Task: estimate the r²SCAN result for KCrH3 (space group P63/mmc).
Answer: formation energy -0.15 eV per atom

Task: estimate the r²SCAN result for hexagonal SrTlZn (space group P6₃/mmc).
Answer: bulk modulus 37 GPa

Q: What does PBE give for La2Mg (space group I4/mmm)?
A: The density is 5.00 g/cm³, the energy above competing phases is 22 meV/atom, the cohesive energy is 3.38 eV/atom and the states at Fermi level is 1.11 per eV per atom.

Q: What does r²SCAN give for monoclinic AgMg₇ (space group C2/m)?
A: The formation energy is -0.02 eV per atom.

Q: What does HSE06 give for monoclinic GeNa₂O₄Zn (space group Pc)?
A: The computed band gap is 4.54 eV.

Q: What does r²SCAN give for monoclinic CrNaO₄Ti (space group P2/c)?
A: The density is 3.74 g/cm³, the energy above competing phases is 22 meV/atom and the cohesive energy is 5.67 eV/atom.

When LiNbO3 (ferroelectric, R3c) is measured, the optical gap is 3.78 eV (direct, optical absorption).
Task: estimate the HSE06 result for LiNbO3 (space group P42/mnm).
Answer: computed band gap 2.94 eV

Q: What does r²SCAN+rVV10 give for orthorhombic AuBiI₂O (space group Cmme)?
A: The volume is 27.1 Å³ per atom.

Q: What does r²SCAN give for VMn2Co3As3 (space group Imm2)?
A: The net magnetic moment is 0.78 μB per atom.

Q: What does PBE give for hexagonal B₂Fe₃Zr (space group P6/mmm)?
A: The net magnetic moment is 0.45 μB per atom.

Q: What does PBE give for Co4As9Te3 (space group R3)?
A: The formation energy is -0.17 eV per atom.

Task: estimate the GW (G0W0@r²SCAN) result for rhombohedral LuMg₃RbSe₅ (space group R3m).
Answer: computed band gap 3.92 eV

Experimentally, MoNa2O4 (Fd-3m) has an optical gap of 4.57 eV (absorption edge from [F(R)hv]^2 plot, UV-Vis diffuse reflectance) and a density of 3.6 g/cm³ (cubic, H1_1 type).
Task: estimate the HSE06 result for cubic MoNa₂O₄ (space group Fd3̄m).
Answer: computed least direct gap 6.16 eV, density 3.61 g/cm³ and energy above competing phases -107 meV/atom

Task: estimate the PBE result for Eu2Mg (space group I4/mcm).
Answer: net magnetic moment 5.05 μB per atom

Task: estimate the PBE result for hexagonal ClGdMn (space group P6₃/mmc).
Answer: density 5.55 g/cm³, energy above competing phases 0 meV/atom, cohesive energy 4.06 eV/atom and states at Fermi level 0.31 per eV per atom

Task: estimate the PBE result for rhombohedral BNa₃S₃ (space group R32).
Answer: density 1.87 g/cm³ and cohesive energy 3.60 eV/atom

Q: What does HSE06 give for tetragonal B₂O₅Si (space group I4̄)?
A: The computed least direct gap is 7.74 eV.

Task: estimate the r²SCAN+rVV10 result for tetragonal BeIPd₂ (space group P4/nmm).
Answer: formation energy -0.39 eV per atom

Task: estimate the PBE result for hexagonal Fe₆ScSn₆ (space group P6/mmm).
Answer: formation energy -0.10 eV per atom

Task: estimate the r²SCAN result for orthorhombic CuGe₂LaMn (space group Cccm).
Answer: volume 18.9 Å³ per atom

Q: What does r²SCAN give for NaLi2Cl3 (space group Pnnm)?
A: The volume is 22.3 Å³ per atom.

Q: What does r²SCAN give for CaPtSi3 (space group I4mm)?
A: The density is 6.03 g/cm³, the energy above competing phases is 12 meV/atom, the cohesive energy is 5.04 eV/atom and the states at Fermi level is 0.27 per eV per atom.

Q: What does r²SCAN+D4 give for chalcopyrite GaLiTe₂?
A: The volume is 29.6 Å³ per atom.

Task: estimate the r²SCAN result for Zr2Rh2PbBi (space group P-4m2).
Answer: formation energy -0.69 eV per atom

Task: estimate the r²SCAN result for tetragonal Al₄Ni₁₅Sb (space group P4/mmm) (remark: the magnetic order is undecided).
Answer: net magnetic moment 0.00 μB per atom

Q: What does HSE06 give for Cs4BS2I3 (space group P-62m)?
A: The computed least direct gap is 3.73 eV.

Task: estimate the r²SCAN result for cubic CuGeLiNi (space group F4̄3m).
Answer: formation energy -0.22 eV per atom

Experimentally, Cu3SbSe4 (I-42m) has a formation enthalpy of -178.6 kJ/mol (298 K, EMF).
Task: estimate the r²SCAN+rVV10 result for Cu3SbSe4 (space group I-42m).
Answer: formation energy -0.22 eV per atom

Q: What does PBE give for hexagonal Ir₂Mg (space group P6₃/mmc)?
A: The bulk modulus is 199 GPa.

In the lab, H2O2 (P41212) shows a density of 1.71 g/cm³ (solid) and a cohesive energy of 2.9044 eV per atom (tetragonal, 0 K).
Task: estimate the r²SCAN result for solid hydrogen peroxide (H2O2) (space group P41212).
Answer: density 1.86 g/cm³, energy above competing phases 272 meV/atom and cohesive energy 3.11 eV/atom

Task: estimate the r²SCAN+rVV10 result for triclinic Cl₂N₃S₂V (space group P1̄).
Answer: formation energy -0.40 eV per atom

Task: estimate the HSEsol result for cubic perovskite CsF₃Hg.
Answer: net magnetic moment 0.00 μB per atom